1. GeSiW in I4mm, tetragonal, (100) facet, t_film = 8.1 Å: PBE work function Φ 4.84 eV
2. SnSiO4 in Pmn21: r2SCAN calculated bandgap 2.85 eV
3. NiFe in P-6m2, (11-20) surface, 5.0 Å film: PBE surface energy per unit area 2.18 J/m2
4. 4H-SiC in P63mc, (10-10) surface, 5.4 Å film, hydrogen-capped: LDA ionization potential (IP) 5.24 eV